DFT results

* Al5B2P7 [Imm2, no. 44]: mBJ directional harmonic mean hole mass ⟨1/m_h*⟩⁻¹ 0.404 m₀
* N2OSiTi [Cc, no. 9], +2.4% biaxial strain in the (001) plane, other dimensions held: MACE-MPA-0+D3(BJ) (machine-learned potential) (remark: doubtful: it relaxed to a cell whose proportions differ from the given one's by over 8%) E_strain 13.01 meV/atom, average in-plane normal stress (+ tensile, − compressive) 6.153 GPa